Computed values

formula & case & functional & remark & initial state energy (E$_{IS}$) with respect to the isolated neutral DB, gaseous H$_2$ and a hole at the Si$_{0.75}$Ge$_{0.25}$ valence band edge [eV] \\
\hline
SiO2 on Si0.75Ge0.25(001) strained to Si & Si dangling bond (backed by two Si and one Ge, a model of the Pb1 centre) near the interface, 1.0 Å into the Si0.75Ge0.25 from interface 1, total charge +1, reaction: Si-H + H in a bond of the channel → bare Si + H2 & r²SCAN & one path at one site in one model; an end point may not be fully relaxed; the reactants have a lower arrangement; the same calculation in HSE06 missed its lab check & 0.37 \\